First-principles data

Formula	Space group	Functional	Result
YAuGa	C2/m	r2SCAN meta-GGA	reflectance (450 nm) 43 %; reflectance (550 nm) 49 %; reflectance (633 nm) 55 %; reflectance (650 nm) 56 %
tetragonal Pt4Fe	#87	r2SCAN meta-GGA	nearest neighbours (Pt–Pt) 2.72 Å; nearest neighbours (Fe–Pt) 2.73 Å
cubic Fe3As	#221	r2SCAN meta-GGA	log moment slope with log volume 0.45; hydrostatic bulk modulus 155 GPa
KTl2MnBr6	P-1	r2SCAN+U+rVV10	effective density of valence states at 300 K 7.9e+19 per cm³; distance to the next valence band of its spin 0.09 eV; distance to the valence top of the other spin 0.15 eV